With DFT-LDA, we obtain for CoNbSe2 (P-4m2) ((001)-plane biaxial strain: +3.6%, cell clamped out of plane) a total magnetic moment per atom of 0.07 Bohr magnetons per atom. Calculations on hexagonal FeGe with DFT-LDA yield a DOS within ~0.2 eV of EF of 0.890 states/eV per atom, a spin polarisation in the vicinity of the Fermi level of -63.17 % and a largest single-site spin moment (m_max) of 1.241 Bohr magnetons. Experiment gives it an ordered moment of 1.67 μB (hexagonal, for Fe, 4.2 K).